First-principles data

GGA-PBE run on Fe2Ni (P-3m1), +1.5% biaxial strain in the (10-10) plane finished: DOS within ~0.2 eV of EF = 1.231 states/eV per atom, mean Fermi speed = 2.665 10⁵ m/s, degree of spin polarisation around EF = -53.78 %, highest spin moment of any atom = 2.461 Bohr magnetons
GGA-PBEsol run on Pt₆ZnSn (P4/mmm), [001] axis strained uniaxially by -2.4% finished: DOS within ~0.2 eV of EF = 0.705 states/eV per atom, strain energy per atom = 3.999 meV/atom, axial stress under uniaxial loading (tensile positive) = -3.277 GPa
GGA-PBE run on B2 AuY finished: DOS within ~0.2 eV of EF = 0.605 states/eV per atom, mean Fermi speed = 6.052 10⁵ m/s
GGA-PBE run on MnFeAs (P6̄2m), -0.75% biaxial strain parallel to (101̄0) (remark: doubtful) finished: DOS within ~0.2 eV of EF = 0.428 states/eV per atom, degree of spin polarisation around EF = -30.00 %
optB88-vdW run on AuBiH4 (Cmmm), at 1 GPa finished: DOS within ~0.2 eV of EF = 0.226 states/eV per atom
r²SCAN run on PbSi₃C₂Ge₂ (P3m1) finished: DOS within ~0.2 eV of EF = 0.164 states/eV per atom
r²SCAN run on Bi2RuFeO6 (R3) finished: DOS within ~0.2 eV of EF = 0.595 states/eV per atom, degree of spin polarisation around EF = 2.85 %, highest spin moment of any atom = 3.925 Bohr magnetons
GGA-PBEsol run on HgSiBi₂ (P3m1), at a pressure of 4.5 GPa finished: DOS within ~0.2 eV of EF = 0.497 states/eV per atom, mean Fermi speed = 5.102 10⁵ m/s
GGA-PBE run on IrCuAl2 (P4/mmm) finished: DOS within ~0.2 eV of EF = 0.286 states/eV per atom, modulus of rigidity (Hill average) = 72.04 GPa, VRH-averaged elastic modulus E = 188.7 GPa, elastic stiffness c11 = 236.0 GPa, elastic stiffness c12 = 126.2 GPa, elastic stiffness c13 = 141.7 GPa
r²SCAN run on Ag₂CdGeO₄ (P3̄m1) finished: DOS within ~0.2 eV of EF = 0.319 states/eV per atom
RPBE run on CaCdSn₂ (P4/mmm) finished: DOS within ~0.2 eV of EF = 0.402 states/eV per atom
GGA-PBEsol run on FeCoPtNi (Pmmm) finished: DOS within ~0.2 eV of EF = 0.714 states/eV per atom, mean Fermi speed = 3.572 10⁵ m/s, degree of spin polarisation around EF = -44.24 %, highest spin moment of any atom = 2.836 Bohr magnetons